D1a WNi₄ | PBEsol (remark: not checked against measurements) | ballistic-limit conductance per cross-sectional area, current crossing the (001) plane 0.754 ×10¹⁵ S/m² | ballistic-limit conductance per cross-sectional area, current crossing the (100) plane 0.567 ×10¹⁵ S/m² | ballistic-limit conductance per cross-sectional area, current crossing the (110) plane 0.570 ×10¹⁵ S/m² | ballistic-limit conductance per cross-sectional area, current crossing the (101) plane 0.705 ×10¹⁵ S/m² | ballistic-limit conductance per cross-sectional area, current crossing the (111) plane 0.681 ×10¹⁵ S/m² | orientation-averaged ballistic conductance per unit area 0.632 ×10¹⁵ S/m²
Pt₃Ge₂ (platinum germanide) in Cmcm | LAK (remark: not checked against measurements; the lattice has imaginary phonons at 295 K in one or more functionals) | ballistic-limit conductance per cross-sectional area, current crossing the (001) plane 0.517 ×10¹⁵ S/m² | ballistic-limit conductance per cross-sectional area, current crossing the (100) plane 0.735 ×10¹⁵ S/m² | ballistic-limit conductance per cross-sectional area, current crossing the (010) plane 0.506 ×10¹⁵ S/m² | ballistic-limit conductance per cross-sectional area, current crossing the (110) plane 0.716 ×10¹⁵ S/m² | ballistic-limit conductance per cross-sectional area, current crossing the (101) plane 0.689 ×10¹⁵ S/m² | ballistic-limit conductance per cross-sectional area, current crossing the (011) plane 0.515 ×10¹⁵ S/m²